According to RPBE//rev-vdW-DF2, RuO4(ads) → RuO3(ads) + O(ads) on Ru(0001) at a NH precoverage of 5.9 nm⁻² (cell cross-section 1.02 nm^2) (remark: an adsorbed state may be short-lived) has a forward activation barrier from the adsorbed reactant of 0.03 eV.
According to optB88-vdW//rev-vdW-DF2, the reaction CH* → C* + H* on Al-terminated γ-TiAl(110) (remark: the same calculation in rev-vdW-DF2 missed its lab check) has a forward activation barrier from the adsorbed reactant of 1.19 eV.